First-principles data

At the r²SCAN level, CaLa2Cd3 in P4/mmm (on the lattice of CaLa2Zn3) shows an avg. NN distance r_NN of 3.205 Å and an average distance from the Cd site to its 8 nearest neighbors of 3.230 Å.
At the PET-OMat-S (machine-learned potential) level, Ni6Ge2Si in P-62m (-1% (0001) biaxial strain) shows a strain energy per atom of -0.045 meV per atom and an average in-plane stress (tensile positive) of 0.055 GPa.
According to HSE, MoSTe in C2/m has a density of electronic states g(E) within roughly 0.2 eV on either side of the Fermi level of 0.234 states/eV per atom.
At the LAK level, Li2AgAl3Te6 in P31m shows a formation enthalpy of -0.47 eV/atom.
According to DD-r²SCANH, K2AgSbO4 in I-4 (-2% (001) biaxial strain) has a theoretical band-gap energy of 3.83 eV.
At the GGA-PBEsol level, CuGeAs2 in I-42d shows a lowest optical phonon frequency at Γ (imaginary shown as negative) of 68.14 cm^-1.
According to LDA (VWN), Sc5N4 in R-3m has a density of electronic states g(E) within roughly 0.2 eV on either side of the Fermi level of 0.284 states/eV per atom.
At the PBEsol+DMFT level, Mg3CoMn6O16 in P3m1 (remark: not the ground state) shows a theoretical band-gap energy of 2.07 eV.
According to r²SCAN, Pd3Au in I4/mmm (-0.75% (100) biaxial strain) has a cell length c of 7.861 Å, a density ρ of 13.82 g/cc, an avg. NN distance r_NN of 2.779 Å, a shortest Au nearest-neighbour distance of 2.784 Å, a longest Au bond length in the first coordination shell of 2.810 Å and an out-of-plane strain normal to (100) of 1.256 %.
According to SevenNet-0 (machine-learned potential), LiAgGeO3 in P212121 has a Debye characteristic temperature from elastic data of 305.9 K.
According to r²SCAN+D3(BJ), GaSBr in Pmn21 (remark: without LO-TO splitting) has a highest optical phonon frequency at Γ of 360 cm^-1.
According to HSE, SrCa2Cu in P4mm (constrained to the SrCa2Au lattice) has a density of electronic states g(E) within roughly 0.2 eV on either side of the Fermi level of 0.806 states/eV per atom and an average electron speed at the Fermi level of 3.725 10⁵ m/s.
At the HSE level, ZnMoO4 (zinc molybdenum oxide) in I41/a shows a theoretical min. direct gap of 3.261 eV. When ZnMoO4 (wolframite, P2/c) is measured, the band gap is 3.22 eV.
At the GGA-PBEsol level, RhPt2Ge2 in P-3m1 shows a density of electronic states g(E) within roughly 0.2 eV on either side of the Fermi level of 0.560 states/eV per atom.
According to GGA-PBEsol, hcp platinum in P63/mmc (remark: without LO-TO splitting) has a highest optical phonon frequency at Γ of 183 cm^-1.
At the LAK level, ScIn2N3 in P3m1 (-2% (0001) biaxial strain) shows a theoretical band-gap energy of 1.33 eV.